Ni2Al2Se5 in P-3m1 by r2SCAN+rVV10 -> ratio of bulk modulus to shear modulus 1.81, longitudinal wave velocity 3.93 km/s, transverse elastic wave velocity v_t 2.22 km/s, average speed of sound 2.47 km/s, Θ_D 266 K, minimal lattice thermal conductivity (k_min) 0.61 W/(m K)
trigonal Sr10(PO4)6S in P-3 by r²SCAN -> mean atoms-in-molecules (AIM) basin volume for Sr 17.1 Å³, mean atoms-in-molecules (AIM) basin volume for P 2.8 Å³, mean atoms-in-molecules (AIM) basin volume for O 15.7 Å³, mean atoms-in-molecules (AIM) basin volume for S 34.4 Å³